Calculated properties

DD-RSH-CAM predicts that a missing O atom in GaAg2BO4 (space group I-4) (remark: further charges may be stable) has an ε(2+/0) − E_v of 2.21 eV and an E_c − ε(2+/0) of 1.00 eV.

r²SCAN with HSE06 band edges gives H in an interstitial position in SnSrO3 (space group Imma) (remark: The perfect crystal gains by a distortion that a defect or a carrier set off in another calculation, so it is probably unstable at 0 K, and these numbers are for the undistorted form) an ε(1+/0) − E_v of 3.45 eV and an E_c − ε(1+/0) of 0.02 eV.

r²SCAN with HSE06 band edges gives Sn incorporated on the Sb sublattice in CoSbS3 (space group Pnma) an ε(0/1-) − E_v of 0.01 eV and an E_c − ε(0/1-) of 1.04 eV.

DD-RSH-CAM predicts that H in an interstitial position in CsTa3O12Se2 (space group P-3m1) has an ε(1+/1-) − E_v of 5.03 eV and an E_c − ε(1+/1-) of 0.75 eV.

hybrid DFT (HSE06) gives Li on Be's site in BeZnSi2As4 (space group I-4) an ε(0/1-) − E_v of 0.05 eV and an E_c − ε(0/1-) of 1.71 eV.

hybrid DFT (HSE06) predicts that interstitial O in LiNbO3-type TaLiO3 has an ε(4+/3+) − E_v of 0.44 eV, an E_c − ε(4+/3+) of 4.96 eV, an ε(3+/2+) − E_v of 0.54 eV, an E_c − ε(3+/2+) of 4.87 eV, an ε(2+/1+) − E_v of 1.53 eV and an E_c − ε(2+/1+) of 3.88 eV.

r²SCAN+rVV10 with HSE06 band edges gives Li on Hg's site in HgCd3Se4 (space group Pmn21) an ε(0/1-) − E_v of 0.05 eV and an E_c − ε(0/1-) of 1.09 eV.

r²SCAN+rVV10 with HSE06 band edges gives F on Te's site in Ag2Ga2TeSe3 (space group C2) an ε(1+/1-) − E_v of 0.93 eV and an E_c − ε(1+/1-) of 0.44 eV.